Calculated properties

At the RPBE level, N at the asymmetric 70° grain boundary (10 -6 -4 1)/(8 -6 -2 -9) in hcp Ru (lowest arrangement found, 7.94 solute atoms per nm²) (remark: not checked against measurements; the solute changed the boundary's structure; a lower structure may exist) shows a segregation energy per solute, mean, from its most favourable site in bulk Ru (negative if bound) of -1.69 eV.